Simulation summary

* ZrTiPd (I4mm): PBEsol+DMFT computed band gap Eg 0.0 eV
* MoSiN2 (P3m1), on the lattice of MoAlN2: r2SCAN computed band gap Eg 0.0 eV
* hafnium platinum sulfide HfPt4S10 (C2/m, no. 12), same cell size and shape as HfSn4S10: evGW0@PBEsol computed band gap Eg 2.0 eV
* WSn3S3Se5 (P3m1): rSCAN computed band gap Eg 0.0 eV
* MoSi2C3 (Imm2, no. 44): HSE06 computed band gap Eg 0.0 eV
* barium lanthanum tantalum oxide Ba2LaTaO6 (C2/m, no. 12), (001) in-plane biaxial strain of -3%, no out-of-plane cell relaxation: MN12-SX computed band gap Eg 5.2 eV
* intermetallic Y3Ru2Au (P4/mmm, no. 123), +3% axial strain in the [100] direction: r2SCAN-L computed band gap Eg 0.0 eV
* rubidium lithium bismuth chloride Rb2LiBiCl6 (Fm-3m, no. 225): CAM-B3LYP computed band gap Eg 7.3 eV
* cesium rubidium silver antimonide CsRbAgSb (Ama2, no. 40), under biaxial strain of -1.5% in the (001) plane: evGW@r2SCAN computed band gap Eg 2.4 eV
* InHf2C MAX phase, under 8 GPa: HSE06 computed band gap Eg 0.0 eV; vs experiment: InHf2C (211 MAX phase, P63/mmc) at ambient pressure: band gap = 0 eV (a metal, no gap)
* cobalt zinc germanide Co2Zn2Ge (P-3m1, no. 164), -1.6% axial strain in the [11-20] direction: HSE06 computed band gap Eg 0.0 eV
* CuAgCl2 (P-4m2): PBEsol computed band gap Eg 0.3 eV
* francium molybdenum copper iodide Fr2MoCuI6 (Fm-3m, no. 225): HSE06 (remark: not the ground state) computed band gap Eg 1.4 eV
* Rb2BaSrI6 (R3): HSE06 computed band gap Eg 5.0 eV
* ZrTiTe4 (C2/m), at 3 GPa: HSE06+D3(BJ) computed band gap Eg 0.0 eV
* BaSrHf2O6 (Imm2): HSE06 computed band gap Eg 5.5 eV